Al1 In1 O3 (Cm, monoclinic) was studied in rSCAN (remark: doubtful), where its m_h* (harmonic average over directions) equals 4.259 m_0.
A (11-20) slab of F1 Li2 (P-3m1, trigonal) (5.8 Å film) was studied in DFT (PBE), where its work function equals 2.5 eV.
A (10-10) surface slab of BaCl₂ (barium dichloride) (about 14 Å thick, with I for the outermost Cl) was studied in PBEsol+SOC, where its E_vac − E_CBM equals 2.9 eV.
A neutral vacancy on the germanium sublattice (V_Ge) in Ge1 O4 Sn1 (Cmmm, orthorhombic) (24-atom cell, from the pure elements) was studied in DFT (PBEsol), where its formation energy E_f equals 11.8 eV.
Tin-site magnesium (Mg_Sn) in Ge1 Si2 Sn1 (P-4m2, tetragonal) (under +2% of biaxial strain in the (001) plane, 12.5% Mg) was studied in DFT (PBEsol), where its lattice constant a equals 4.156 Å, its unit cell dimension c equals 5.732 Å, its mean dopant-site bond length (CN = 4) equals 2.594 Å and its ΔV_atom/V_atom equals 0.652 %.
Al1 O6 Sc1 Y2 (R-3, rhombohedral) was studied in DFT-LDA, where its conduction-band effective mass equals 0.82 m_0.
The (100) surface of CGeSi4 (Imm2) (3.6 Å film) was studied in DFT (PBE), where its ionisation energy equals 4.4 eV.
C3 Ge1 Si12 (Pm, monoclinic) was studied in PET-OMAD-S (machine-learned potential), where its E_f equals 0.2 eV atom⁻¹.